DFT results

With DFT (PBE), we obtain for tetragonal GaMgN (space group P4/nmm) (remark: doubtful: it includes the strain energy of another functional's geometry) a ΔE_f of -0.40 eV per atom.
Calculations on tetragonal Co₂Ge₂Y (100) (space group I4/mmm) (3.9 Å thick film) with MACE-MPA-0 (machine-learned potential) yield a surface energy σ of 1.55 J/m^2.
With r²SCAN+rVV10, we obtain for ilmenite-type BiNaO₃ (11-20) (8.4 Å thick film) an E_vac − E_CBM of 5.89 eV.
Calculations on the (11-20) surface of Ta2CN (space group P3m1) (4.8 Å film) with PET-OMAD-S (machine-learned potential) yield a surface energy σ of 1.75 J/m^2.